According to r²SCAN-D4//ωB97X-D3(BJ), the gas-phase reaction SiCl3(CH2CH2CH3) + Si(OCH3)(OSiH3)3 → Si(OSiH3)3(OSiCl2(CH2CH2CH3)) + CH3Cl (second reactant: a molecular model of a methoxy group; surface modeled: silica) (remark: not checked against measurements) has an activation enthalpy at 298 K (from separated reactants, singlet path) of 210.7 kJ/mol. At the HSE06 ΔSCF on r²SCAN+rVV10 geometries level, a Hf atom (in C12H33HfN4; bonded to 4 N, and to 2 O of the surface) of reacted Hf(NEtMe)4 (turned into C12H33HfN4 (with H from the slab, on O and Zr)) on surface-hydroxylated m-ZrO<sub>2</sub>(-111) (4.5 OH_br/nm²) (adsorbate coverage of 0.75 per nm²) (remark: not checked against measurements; other products may be lower; less sure for a transition metal in a compound) shows a core-level Hf 4f7/2 binding-energy shift (relative to Hf bonded to 4 N in gaseous Hf(NEtMe)4) of 0.58 eV.